DFT results

## reaction Pt(CH3)2(CO)2(g) → Pt(s) + 1/3 C2H2(g) + 2 CO(g) + 4/3 CH4(g)
r2SCAN+rVV10//rev-vdW-DF2 results
remark: this method missed its lab check, putting depositions too far uphill
reaction energy (electronic): 0.78 eV
ΔG_rxn (200 °C, each gas at 1 bar): -0.97 eV
ΔG_rxn (300 °C, each gas at 1 bar): -1.30 eV
ΔG_rxn (400 °C, each gas at 1 bar): -1.62 eV

## reaction RhCl(CO)2* → Rh(CO)2* + Cl* on Si-terminated MnP-type RhSi(011) (axes b < a < c) precovered with 7.6 CH3 per nm², A = 1.58 nm²
r2SCAN+rVV10//rev-vdW-DF2 results
remark: the same calculation in rev-vdW-DF2 missed its lab check on clean surfaces' barriers; the barrier may be too high, as the path starts above the reactants' lowest state; the layer rearranges into a higher form than its reference, and a lower one may exist; the search may have missed a lower arrangement of the layer
transition-state energy relative to the gas-phase reactant: -1.57 eV
transition-state destabilization relative to the clean surface, both energies referenced to the gas (positive = less stable): 2.04 eV

## HfZrO4 [Pc], Mg on Hf's site next to a vacancy of O, polar orthorhombic phase, Hf and Zr in alternate (001) planes, charge -1, spin 1/2, on the O site with 2 Hf and 1 Zr at a mean 2.11 Å, about C1 symmetry, nucleus: Hf with 6 O at 2.01 to 2.23 Å, 3.58 Å from the atom with the most spin
DD-PBE0 on HSE06 geometries results
net unpaired spin inside the atomic Voronoi polyhedron: 0.179 electrons

## slab of Al0.25Ga0.75N with SiO2-covered polar faces, N atom (bonded to 1 Al at 1.88 Å and 3 Ga at 1.92 to 1.95 Å; 3.4 Å from the defect's centre; 3.9 Å into the Al0.25Ga0.75N from the interface at the metal face (0001) of Al0.25Ga0.75N) at a Ga dangling bond (backed by three N) with Si in place of the Ga (charge 0; 0.5 Å into the Al0.25Ga0.75N from the interface at the metal face (0001) of Al0.25Ga0.75N) in a stack
HSE06 ΔSCF results
remark: atoms' shifts narrowly missed their lab check; one small model of the interface
N 1s BE shift vs. the same atom without the defect: -0.04 eV

## gaseous TiCl4(py), name: tetrachloro(pyridine)titanium
ωB97M-V//ωB97X-D3(BJ) results
C 2p contribution to the orbital from which the electron is removed in vertical ionisation: 87 %
Cl 3p contribution to the orbital from which the electron is removed in vertical ionisation: 10 %
hole-orbital RMS radius (vertical ionisation): 2.1 angstrom

## V_Ga near the HfO2/GaAs(110) interface, distance 3.3 Å into GaAs from interface 2, (110) lower face of GaAs meeting HfO2, site coordinated by 4 As
hybrid DFT (HSE06) results
remark: one site in one model; shallow levels aren't counted; the defect moves or rebonds away from this site
equilibrium trap charge state with the Fermi level at Ev of GaAs: 3 e
stable defect charge state at EF = EC of GaAs: -3 e

## V_Si near the interface of SiO2 on polar 4H-SiC surfaces (interface model 3), Si-terminated (0001) 4H-SiC/SiO2 interface 1, site 5.8 Å from it on the 4H-SiC side, bonded to 4 C
TASK results
remark: one site in one model; the same calculation in HSE06 missed its lab check
effective Hubbard correlation energy U of the defect at charge -2: 0.48 eV
effective Hubbard correlation energy U of the defect at charge -3: 0.50 eV

## diamond cubic Si [Fd-3m], S on Si's site next to Zn on Si's site, in its lowest form at each charge
hybrid DFT (HSE06) results
remark: a charge isn't stable at this strain
defect level (+1/0) above Ev with +2% biaxial strain in the (001) plane, in the energetically preferred orientation: -0.045 eV

## solid-state FeRu2(CO)12, molecular crystal, space group Aea2, 4 formula units per primitive cell
r2SCAN-D4//rev-vdW-DF2 results
remark: the same calculation in rev-vdW-DF2 missed its lab check on differences between like compounds
ΔH_sub(298 K): 101.4 kJ mol⁻¹

## α-Al2O3(1-102) fluorinated with 8.2 nm⁻² terminal F and 8.2 nm⁻² bridging F, recoil ejection of AlF from the surface, AlF (bridging ligands included) given a 21.16 eV kick normal to and out of the surface, 5 Al-O and 2 F-Al bonds to the surface, Al lying 3.19 Å below the top atom, 1.22 nm² lateral cell, 0 K, one MD run, desorbing fragment = kicked atoms with retained ligands, minus any fragments that broke loose
r2SCAN molecular dynamics results
rise of the departing fragment at 5.82 fs: 0.53 angstrom
rise of the departing fragment at 12.35 fs: 1.06 angstrom
rise of the departing fragment at 20 fs: 1.57 angstrom
rise of the departing fragment at 28.07 fs: 2.03 angstrom
rise of the departing fragment at 37.5 fs: 2.52 angstrom
rise of the departing fragment at 47.71 fs: 3.02 angstrom

## Ni(CH2CHCH2)2 adsorbed on Al/Ni-terminated NiAl(110) precovered with 12.8 Al per nm², 0.94 nm² cell
optB88-vdW//rev-vdW-DF2 results
remark: the same calculation in rev-vdW-DF2 missed its lab check on clean surfaces; the surface itself rearranges; it binds differently on the clean surface
shift in adsorption energy vs. the clean surface (positive if weaker): -1.10 eV

## a-InZnO (In:Zn = 1:5), In atom (bonded to 6 O; 3.47 Å from the defect) at an O vacancy holding one H (charge -1; as H on metal; the missing O was bonded to 1 In and 3 Zn; nearest metals Zn at 1.7 Å, Zn at 1.9 Å, In at 2.1 Å, Zn at 2.6 Å and Zn at 2.9 Å)
HSE06 on r2SCAN geometries results
remark: such values missed their lab check, which had only other elements; a learned potential made the glass; it may ionize in a larger cell; metals trap two of the electrons, and in HSE06 such forms are almost never as stable as charge +1
C_Q (e²qQ/h) of ¹¹⁵In: 222 MHz

## wurtzite GaN [P63mc], Fe on Ga's site next to Zn on Ga's site, charge -1, spin 5/2, about Cs symmetry, nucleus: Fe with 4 N at 1.92 to 1.98 Å, part of the defect and with the most spin
PBEsol on HSE06 geometries results
remark: transition-metal guests' couplings missed their lab check; the orbital term is left out, and may be large
isotropic ⁵⁷Fe hyperfine coupling constant A_iso: -11.1 MHz
anisotropic ⁵⁷Fe hyperfine coupling constant b (A∥ = a + 2b): -0.15 MHz

## antipolar orthorhombic (Pbca) ZrO2 with uncompensated vacancies on 1.56% of the O sites, clamped to the polar phase's (111) plane at -2% biaxial strain, in its own lowest orientation, Zr32O63 cell
r2SCAN+rVV10 results
remark: not checked against measurements
smallest of the three pseudocubic lattice parameters: 5.003 angstrom
middle pseudocubic lattice parameter: 5.036 angstrom
longest pseudocubic axis: 5.223 angstrom

## initially bare Al(110), then modified (added F: 1.1 per nm²), recoil ejection of F from the surface, kick along the outward normal to the F atom, which has 1 F-Al bond to the surface and is outermost, 0.90 nm² cell at 0 K, one trajectory after a recoil of 6.581 eV
r2SCAN molecular dynamics results
remark: the fragment may still share charge with the slab where its flight was stopped
displacement of F along the outward surface normal after 6.87 fs: 0.54 angstrom
displacement of F along the outward surface normal after 14.92 fs: 1.07 angstrom
displacement of F along the outward surface normal after 22.86 fs: 1.51 angstrom
displacement of F along the outward surface normal after 34.17 fs: 2.04 angstrom
displacement of F along the outward surface normal after 47.46 fs: 2.58 angstrom
displacement of F along the outward surface normal after 59.46 fs: 3.02 angstrom

## reaction Ni(acac)2* → Ni(CH3C(O)CHC(CH2)O)(acac)* + H* on Ni/Si-terminated NiSi(111) precovered with 3.9 CH3 per nm², 1.54 nm² cell, acac: acetylacetonate
harmonic transition-state theory on optB88-vdW//rev-vdW-DF2 results
remark: the same calculation in rev-vdW-DF2 missed its lab check on clean surfaces' barriers; any barrier to entering the layer is left out; may be too fast, as any rise to the separated fragments isn't counted
log10 of the reactive uptake coefficient at 300 °C, excluding site blocking by the layer: -3.3

## bare RuAl(110), ordered monolayer of the alcohol C12H26O (R-OH → RO* + ½ H2, R = dodecyl), 5.32 molecules per nm², 2 per cell
optB88-vdW on rev-vdW-DF2 geometries results
remark: this kind of calculation missed its lab check; r2SCAN+rVV10's magnetism here may be an artefact; such changes were mostly too negative; noisy by about 0.05 eV
WF shift vs. uncoated substrate: -2.16 eV

## Ar solute atom at the [1-10]-axis Σ3 symmetric tilt CSL boundary on the (111) plane of bcc Mo, preferred interstitial site, areal solute density 1/0.69 nm⁻²
DFT (r2SCAN) results
remark: this method missed its lab check
segregation energy relative to a substitutional site in bulk Mo (negative = favorable segregation): -0.75 eV

## α-cristobalite SiO2(101) with 4.9 single silanols per nm², reaction O-Sb(OEt)2* + Te(SiMe3)2 → O-Sb(OEt)(Te(SiMe3))* + SiMe3(OEt) (ligand swap with a co-reactant; following O-H* + Sb(OEt)3 → O-Sb(OEt)2* + EtOH; the grafted Sb is bonded to one O of the surface), 1.63 nm² cell
r2SCAN+rVV10 results
remark: not checked against measurements
energy barrier measured from the adsorbed state: 0.87 eV
transition state energy with respect to the isolated reactants: 0.09 eV
reverse activation energy from the adsorbed products: 0.84 eV

## fluorine-doped α-Ga2O3 (R-3c), 2.08% O-site substitution, 1.3×10²¹ cm⁻³, periodic dopants in charge state q = 0, undoped lattice parameters from r2SCAN, w/o SOC
DFT (r2SCAN) results
remark: the same calculation in HSE06 missed its lab check
cc component of the optical mass tensor for undoped host bands rigidly filled to the same electron density: 0.454 m₀
basal-plane (⊥ c) electron conductivity mass of the pristine host under equivalent rigid-band n-type doping: 0.431 m₀

## zirconium silicate [I4_1/amd], La-on-Zr substitution (LaZr), charge 0, spin 1/2, about C1 symmetry, nucleus: Zr with 8 O at 2.05 to 2.31 Å, 2.11 Å from the atom with the most spin
r2SCAN on HSE06 geometries results
remark: the defect's images may have set the spin's place; the isotropic part is numerically unsure by about 3 MHz; the isotropic part lacks core polarization; in a test radical the isotropic part was over 25% off the all-electron value
⁹¹Zr Fermi contact term A_iso: 9.02 MHz

## the aqueous oxidation of the Si-Sn bond of SiH3-SnH3 (a cluster model of SiGeSn) by peracetic acid, 3 further explicit waters, etchant at 1 mol/L, a second alternative to the lowest path found, multistep oxidation
PBE0-D3(BJ)/SMD//B3LYP-D4 results
remark: this method missed its lab check; rough, as a constrained structure stands in for a saddle
ΔG‡(25 °C, largest rise from reactants or any earlier minimum): 103.4 kJ mol⁻¹

## H-covered Ru(0001) (θ = 1 ML, fcc sites), C atom (in C16H41HfN4, which has no bond to the surface; bonded to 3 H and C; one of 8 alike) of reacted Hf(NEt2)4 (turned into C16H41HfN4 (with H from the slab, with no bond to the surface)), 0.63 nm⁻² coverage
r2SCAN+rVV10 results
remark: other products may be lower
C–H bond length: 1.09 angstrom
C–C bond length: 1.52 angstrom
vertical distance above the highest heavy atom of the adsorbate-free surface: 4.0 angstrom

## a-HfO2-coated a-SiO2, Hf atom (bonded to 6 O at 2.03 to 2.22 Å; 4.9 Å from the defect's centre; 3.2 Å into the amorphous HfO2 from the interface) at interstitial O (charge 0; 0.7 Å into the amorphous SiO2 from the interface) in a stack
r2SCAN ΔSCF on HSE06 geometries results
remark: atoms' shifts narrowly missed their lab check; one small model of the interface; includes a wider rearrangement of the stack; atoms move off their sites; the frozen core made Hf's shifts 21% too large in test molecules
Hf 4f BE shift vs. the same atom without the defect: -0.04 eV

## Ge(111), with one H on each top Ge atom, etch step (*Ge)GeHCl2 + HF(g) + H2O(g) → *GeH + GeHCl2F(g) + H2O(g) (HF breaking the last Ge-Ge back bond, with H2O as the proton's relay), 1.25 nm² cell
rev-vdW-DF2//r2SCAN+rVV10 results
remark: r2SCAN+rVV10 missed its lab check on barriers; a lower path may exist
activation energy Ea with respect to the adsorbed reactant state: 1.89 eV
barrier height relative to the separated reactants: 1.06 eV
reverse activation energy relative to the adsorbed products: 1.22 eV
overall reaction barrier, taken as the greatest climb from any state to a later one on the energy profile including desorption: 1.89 eV

## a-InGaO (In:Ga = 3:1), In atom (bonded to 6 O at 2.13 to 2.33 Å) (the lower in coupling of 2 such), defect-free, melt-quenched sample 6
r2SCAN with semicore states results
remark: such values missed their lab check, which had only other elements; a learned potential made the glass
C_Q (e²qQ/h) of ¹¹⁵In: -179 MHz

## hexagonal lanthanum oxide, vacancy–Al complex (VO–AlLa), charge +1, spin 1/2, on the O site with 6 La at a mean 2.73 Å, about Cs symmetry, nucleus: La with 7 O at 2.38 to 2.70 Å, 6.15 Å from the atom with the most spin
hybrid DFT (HSE06) results
net unpaired spin inside the atomic Voronoi polyhedron: 0.001 electrons

## F-exchanged hydroxylated monoclinic HfO2(-111) slab with 2.3 terminal and 2.3 bridging OH nm⁻² and 4.6 F nm⁻² in place of OH, recoil ejection of HfF from the surface, Hf at z_top − 1.19 Å (z_top = highest atom), HfF kicked as one unit along the outward normal with its shared ligands, bonded to the surface via 5 Hf-O, 1 Hf-F and 1 F-Hf, A = 1.31 nm², T = 0 K, 19.54 eV recoil, single trajectory, fragment = kicked atoms + ligands that went with them − any that came off
r2SCAN molecular dynamics results
remark: may be off, as the trajectory didn't conserve energy well
maximum restoring force on the departing fragment: 7.34 eV/Å
Δz at F_max for the departing fragment: 1.01 angstrom

## amorphous Ga-Zn oxide (Ga:Zn = 2:1), O atom (neighbours Ga at 1.83 Å (which has 4 O), Ga at 1.87 Å (5 O), Zn at 1.98 Å (4 O)), defect-free, quenched sample 3, 1 eV broadening, energy scale calibrated to ZnO's measured peak
r2SCAN with a full core hole results
remark: not checked against measurements; a learned potential made the glass
σ_peak (O K-edge absorption, 1st of 2 peaks): 1.14 Mb
O K-edge absorption cross section at the 2nd of 2 peaks: 0.94 Mb

## a-InZnO (In:Zn = 1:2), Zn atom (bonded to 4 O; 3.85 Å from the defect) at an O vacancy (charge 0; the missing O was bonded to 1 In and 3 Zn; nearest metals Zn at 1.6 Å, In at 1.6 Å, Zn at 2.2 Å, Zn at 2.8 Å and In at 3.3 Å)
DFT (r2SCAN) results
remark: such values missed their lab check; a learned potential made the glass; it may ionize in a larger cell
C_Q (e²qQ/h) of ⁶⁷Zn: -20.4 MHz
EFG asymmetry parameter η: 0.19

## Wulff shape of polar orthorhombic (Pca21) ZrO2, polar axis c, with water at a chemical potential of -1.0 eV from a free molecule's energy at 0 K, built from the faces (001), (010), (011), (100), (101), (110), (111)
r2SCAN+rVV10 results
remark: not checked against measurements
area percentage of (011) facets: 6 %

## the reaction RhO(CH2CHCH2)* → Rh(CH2CHCH2)* + O* on Rh(100)
harmonic transition-state theory on r2SCAN+rVV10//rev-vdW-DF2 results
remark: the same calculation in rev-vdW-DF2 missed its lab check on barriers
log10(kf/s⁻¹) at 200 °C: 10.8
log10(kf/s⁻¹) at 300 °C: 11.3
log10(kf/s⁻¹) at 400 °C: 11.6
log10 of the reverse rate constant in s⁻¹ at 300 °C, per site at unit coverages: 10.3